{"formula": "TiPt₂S₅Se", "sg": "P3m1, no. 156", "case": "In-on-Pt substitution (site 2 of 2), doped with 12.5% indium", "xc": "rVV10", "density of states N(E) averaged over approximately E_F ± 0.4 eV [states/eV per atom]": 0.297}
{"formula": "Ba₂GeO₂S₂", "sg": "P2₁/m, no. 11", "xc": "r2SCAN+D3(BJ)", "electron effective mass [m_0]": 0.58}
{"formula": "MnPdP", "sg": "P4/nmm, no. 129", "case": "(100) facet, 5.4 Å thick", "xc": "PBEsol", "density of states N(E) averaged over approximately E_F ± 0.2 eV [states/eV per atom]": 0.753, "spin polarization near E_F [%]": 14.44, "maximum local spin moment [μB]": 2.811}
{"formula": "Sc₃BiN", "sg": "R-3m, no. 166", "xc": "TM", "computed band gap E_g [eV]": 0.00}
{"formula": "Rb₂PdF₆", "sg": "Fm-3m, no. 225", "case": "(111) facet, 19.8 Å thick", "xc": "rev-vdW-DF2", "ionization potential [eV]": 6.98}
{"formula": "BaCoGa₆", "sg": "P4/mmm, no. 123", "case": "Ru-on-Co substitution, 1 of 4 replaced", "xc": "SOGGA", "density of states N(E) averaged over approximately E_F ± 0.4 eV [states/eV per atom]": 0.508}
{"formula": "K₂AuAgO₄", "sg": "Amm2, no. 38", "case": "(010) facet, 10.7 Å thick", "xc": "HSE06", "ionization potential [eV]": 4.92}
{"formula": "La₃Cu", "sg": "P4/mmm, no. 123", "case": "(110) facet, 5.1 Å thick", "xc": "PBEsol", "density of states N(E) averaged over approximately E_F ± 0.2 eV [states/eV per atom]": 1.796}
{"formula": "La₂ScTe₂S₂", "sg": "I4/mmm, no. 139", "case": "(100) facet, 7.2 Å thick", "xc": "r2SCAN+D3(BJ)-ATM", "density of states N(E) averaged over approximately E_F ± 0.2 eV [states/eV per atom]": 0.528}
{"formula": "La₂PdAu₃Ge₄", "sg": "P-4m2, no. 115", "case": "Al-on-Ge substitution (site 2 of 3), 1 of 16 replaced", "xc": "HSE06", "density of states N(E) averaged over approximately E_F ± 0.4 eV [states/eV per atom]": 0.350}
{"formula": "Cs₂ZnSnTe₃Se", "sg": "Cm, no. 8", "xc": "HSE06", "crystal density [g/cm3]": 4.960, "average nearest-neighbor distance ⟨d_NN⟩ [angstrom]": 2.893, "lattice parameter a [angstrom]": 7.279, "unit-cell parameter b [angstrom]": 12.74, "cell parameter along the c axis [angstrom]": 7.512, "lattice parameter β (conventional cell) [degrees]": 118.8}
{"formula": "Sc₃Bi₂Te", "sg": "C2/c, no. 15", "xc": "MACE-MPA-0 (machine-learned potential)", "elastic Debye temperature θ_D [K]": 249.7}